First-principles data

When an O atom (bonded to 3 Ga at 1.88 to 1.90 Å) in amorphous indium gallium zinc oxide with an atomic ratio of In:Ga:Zn = 1:3:2 (defect-free, quenched sample 1) is calculated with HSE06 on r²SCAN geometries (remark: such values missed their lab check; a learned potential made the glass), the C_Q(¹⁷O) is 6.65 MHz.
We ran r²SCAN+rVV10 on NH₃ adsorbed on α-cristobalite SiO₂(101) with 4.9 Cl per nm² (coverage 0.61 per nm², intact) and found that its substrate deformation energy E_def,sub is 0.03 eV, its adsorbate strain energy (distortion/interaction analysis) is 0.00 eV, its adsorbate-surface interaction energy E_int at the adsorbed geometry is -0.32 eV, its nonlocal dispersion contribution to the adsorption energy is -0.12 eV, its ZPE change on adsorption is 0.06 eV and its maximum harmonic frequency of the adsorbate is 3586 cm⁻¹.
When the point defect Sb_As in ZB gallium arsenide (neutral) is calculated with DFT-r2SCAN, the Sb self-force constant (same in all directions) is 11.7 eV/Å².
We ran CCSD(T)//ωB97X-D3(BJ) on the dissociative (e,2e) reaction of gas-phase ZrHCl₂ leading to neutral ZrCl₂ and the H⁺ ion (remark: not checked against measurements) and found that its thermochemical onset at 0 K is 16.71 eV.
When the point defect Fe_Sn in cassiterite (tin dioxide) (charge 0, spin 2, about D2h symmetry, nucleus: O with 2 Sn at 2.03 to 2.04 Å and 1 Fe at 2.06 Å, 2.06 Å from the atom with the most spin, mean of 2 alike) is calculated with DFT-HSE06, the Fermi contact hyperfine coupling a_iso of ¹⁷O is -20.0 MHz, the ¹⁷O axial hyperfine parameter b with A∥ = a + 2b is -3.32 MHz, the ¹⁷O NQCC is 6.29 MHz, the ηQ is 0.17, the site spin magnetisation (Voronoi-cell integration) is 0.106 electrons and the s-orbital spin population in the atom's PAW sphere is 0.010 electrons.
We ran optB88-vdW on rev-vdW-DF2 geometries on an ordered monolayer of the carboxylic acid C7H6O2 (R-COOH → RCOO* + H*, R = phenyl, H* on a surface anion) on clean (1̄11) surface of monoclinic ZrO₂ (remark: not checked against measurements; a small difference, which magnifies errors) and found that its energy change per molecule added on taking the packing density from 2.25 to 4.51 per nm² (negative if energy is released) is -2.1 eV.
We ran r²SCAN molecular dynamics on a recoil event initiated on the magnesium sublattice of MgO (magnesium oxide) [Fm3̄m] (bonded to 6 O, 184-atom cell at 0 K, kicked along [-0.03 0.87 1], 41° from pointing at a bonded neighbour, on a line that passes 0.2 Å from the Mg atom 3.0 Å ahead) (remark: this method missed its lab check in oxides; may depend on the cell's size, as an interstitial ended nearer an image of its vacancy; from the kinematics of one head-on collision with a free atom) and found that its lowest Xe ion impact energy that can deliver the threshold recoil for any residual damage is 70.9 eV and its minimum incident electron energy to transfer the threshold displacement energy (any surviving defect) is 316 keV.
We ran DFT-r2SCAN on oxygen vacancy with incorporated nitrogen near the interface between amorphous Al₂O₃ and the amorphous InGaZnO₄ beneath it (1.6 Å into the amorphous InGaZnO4 from interface 2) (remark: one site in one model; includes a wider rearrangement of the stack; a lower structure may be missing; an unsure charge correction; not checked against measurements) and found that its Eb(N) at EF = EV of a-InGaZnO₄ (vs. free N atom, Eb > 0 means bound) is 2.83 eV and its E_bind of N (isolated-atom reference, positive = stable against loss of the atom), EF at mid-gap of amorphous InGaZnO₄ is 1.78 eV.
When 1,2,4-triazole adsorbed on amorphous HfO₂ with 6.7 OH/nm² (1.19 nm² cell) is calculated with transition-state theory on HSE06-D3(BJ)//r²SCAN+rVV10 (remark: not checked against measurements; one patch of a glass that a learned potential made), the Arrhenius Ea for molecular desorption at 250 °C is 1.40 eV, the log10 of the molecular desorption rate constant in s⁻¹ at 150 °C is 0.6, the log10 of the molecular desorption rate constant in s⁻¹ at 250 °C is 3.8, the log10 of the molecular desorption rate constant in s⁻¹ at 350 °C is 6.0 and the log10 of the molecular desorption rate constant in s⁻¹ at 450 °C is 7.5.
When an MFM capacitor at 0 V (ferroelectric: Pca21 ZrO₂ (111), both electrodes: N-terminated VN (111)) (6 cation planes thick, rock-salt VN strained to fit the film, abrupt single-domain model, polarization counted from cubic fluorite) is calculated with r²SCAN+rVV10 (remark: not checked against measurements; the electrode is strained by up to 6.5%; an electrode reconstructed), the out-of-plane polarisation at the film centre normalised to the bulk value is 110 %.
When a C atom (bonded to 3 H and C; one of 2 alike) of intact adsorbed AlMe2(OiPr) on clean CoSi₂(111) with the surface stacking sequence Si/Co/Si (coverage 0.91 per nm²) is calculated with RPBE ΔSCF on r²SCAN+rVV10 geometries (remark: its lab check passed, but had no case like this; at best metastable, as a reacted form is lower), the C 1s core-electron binding energy (CEBE) from EF on a scale anchored to one measured line is 284.70 eV.
When a Ga atom (neighbours O at 1.77, 1.82, 1.85 and 1.88 Å; nearest metal Ga at 2.75 Å; 4.29 Å from the defect) at an O vacancy holding one H (charge 0; as H on metal; the missing O was bonded to 3 Ga; nearest metals Ga at 1.8 Å, Ga at 1.9 Å, Ga at 2.1 Å, Ga at 3.1 Å and Ga at 3.3 Å) in a-Ga₂O₃ is calculated with LAK on r²SCAN geometries (remark: a learned potential made the glass; this form is never the stable one in HSE06), the s-orbital spin population in the atom's PAW sphere is 0.003 electrons, the p-orbital spin population in the atom's PAW sphere is 0.000 electrons and the d-orbital spin population in the atom's PAW sphere is 0.002 electrons.
We ran rev-vdW-DF2 on r²SCAN+rVV10 geometries on one N2 molecule in borophosphosilicate glass (Si₂₈B₆P₄O₇₅, B:P:Si = 3:2:14) (remark: not checked against measurements; the glass is a bond-switching model) and found that its energy barrier for permeation from the gas phase to the highest saddle point on the most favourable path through the glass, median across 5 simulation cells is 1.04 eV and its overall diffusion barrier along the optimal minimum-energy path (MEP) through the glass, referenced to the lowest-energy site (5-cell median) is 1.20 eV.
We ran PBEsol + Landauer transport on the Si-terminated fluorite NiSi2(111) / 4 atomic planes of hcp Ru(0001) / Si-terminated fluorite NiSi2(111) junction (listed from the bottom up, matched at 7:13:7 surface cells, strained by up to 2.2%, each crystal's close-packed rows turned from the last one's by 5° then 5°, the two leads aligned) (remark: the same calculation in r2SCAN missed its lab check on sharp joins of pure metals; an idealized interface) and found that its resistance-area product is 3.53 fΩ m², its mean reflection coefficient for electrons is 69.3 % and its Landauer–Büttiker conductance per unit area is 0.1964 ×10¹⁵ S/m².
When a t-Hf₀.₅Zr₀.₅O₂ (110) slab in vacuum (P42/nmc, 6 cation layers) (indexed on a 3.6 × 3.6 × 5.2 Å cell, Hf and Zr in alternate planes, with 2 HCl taken up on each face per 26 Å² cell) is calculated with r²SCAN+rVV10 (remark: not checked against measurements; it may have no barrier to the lower form; only metastable), the surface relaxation of the metal-layer spacing d_1,2 compared with the bulk crystal (first layer outermost, mean of both surfaces) is -0.9 %, the surface relaxation of the metal-layer spacing d_2,3 compared with the bulk crystal (first layer outermost, mean of both surfaces) is 1.1 % and the surface relaxation of the metal-layer spacing d_3,4 compared with the bulk crystal (first layer outermost, mean of both surfaces) is 0.2 %.
We ran rev-vdW-DF2 on CHCHCHCHCO on Rh(111) and found that its shortest adsorbate-to-substrate C–Rh bond distance is 2.03 Å, its shortest adsorbate-to-substrate O–Rh bond distance is 2.11 Å, its longest C-C bond length in the adsorbate is 1.46 Å and its C–O bond distance in the adsorbate is 1.28 Å.
When the reaction [C5H9O2]* + HfCp(NMe2)3 → NMe2* + [C5H9O2]Hf(C5H5)(NMe2)2* (HfCp(NMe2)3 = (cyclopentadienyl)tris(dimethylamido)hafnium) at a full inhibitor layer of pivalic acid (bound by tBuCOOH → C5H9O2* + ½ H2; 3.4 per nm²) on pristine Cu(111) (1.48 nm² cell, gas at 10 Pa) is calculated with transition-state theory on optB88-vdW//r²SCAN+rVV10 (remark: not checked against measurements; a higher saddle may lie on the way; a surface atom is drawn up, over an unknown barrier; an unconfirmed saddle; with estimated vibrations), the log10 of the net rate per site in s⁻¹ at 150 °C, for this reaction in the absence of competing ones is -19.6, the log10 of the net rate per site in s⁻¹ at 250 °C, for this reaction in the absence of competing ones is -16.3 and the log10 of the net rate per site in s⁻¹ at 350 °C, for this reaction in the absence of competing ones is -14.1.
When the polar Pca2₁ phase of Hf₀.₅Zr₀.₅O₂ with 6.25 cat.% Ti ((111) film at -3% biaxial strain, one quasi-random Hf15Zr15Ti2O64 cell) is calculated with r²SCAN+rVV10, the mean Born charge of titanium is 5.18 e, the mean Born charge of hafnium is 5.27 e, the mean Born charge of zirconium is 5.35 e and the mean Born charge of oxygen is -2.65 e.
When CH₃F adsorbed on Ni-terminated δ-Ni₂Si(100) (axes b < a < c) is calculated with optB88-vdW//rev-vdW-DF2 (remark: the same calculation in rev-vdW-DF2 missed its lab check), the energy of adsorption (negative = exothermic) is -0.42 eV and the formation energy relative to CH₄(g), HF(g) and H₂(g) is 0.66 eV.
We ran r²SCAN + T-matrix and Boltzmann transport on the point defect Mgᵢ in w-aluminum nitride (charge +2, no free-carrier scattering, 1e20 defects/cm³, averaged over directions) (remark: this method missed its lab check on dopants that give free carriers; the defect's scattering is probably a little low) and found that its κL (300 K, boundary MFP 20 nm) is 26.1 W/m-K, its κL (300 K, boundary MFP 100 nm) is 54.2 W/m-K and its κL (300 K, boundary MFP 1000 nm) is 106 W/m-K.
When Nb₃Te₄ [P6₃/m] (r2SCAN structure) is calculated with r²SCAN+SOC (remark: without dispersion, so weakly bound layers or chains may lie too far apart), the product of bulk resistivity and electron mean free path for current along a, with constant mean free path is 400 ×10⁻¹⁶ Ω m², the resistivity–mean free path product for transport along c, constant-λ approximation is 17.6 ×10⁻¹⁶ Ω m² and the resistivity-mean free path product ρλ in the constant-λ approximation (from the orientationally averaged conductivity) is 48.6 ×10⁻¹⁶ Ω m².
We ran rev-vdW-DF2//r²SCAN+rVV10 on the etch step *Ti + *OH + HF(g) + NH3(g) → *Ti-F + H2O(g) + NH3(g) (HF turning OH into H2O, with NH3 as the proton's relay) on anatase TiO₂(001) with 4.7 terminal OH groups per nm², hydroxylated (1.28 nm² cell) (remark: not checked against measurements; the product is barely a minimum) and found that its E(adsorbed products) − E(separated reactants) is -1.43 eV and its desorption energy (E_des) of both product molecules is 1.05 eV.
We ran rev-vdW-DF2 on B2 ScZn and found that its ω_max (no LO–TO splitting) is 242 cm⁻¹, its zero-point energy is 0.028 eV atom⁻¹ and its molar vibrational entropy at 298 K (per mole of formula units) is 71.3 J/(mol K).
When dissociative electron capture by ZnCl(OH) in the gas phase giving ZnCl + OH⁻ is calculated with ωB97M-V//ωB97X-D3(BJ) (remark: not checked against measurements), the thermochemical onset at 0 K is 2.42 eV.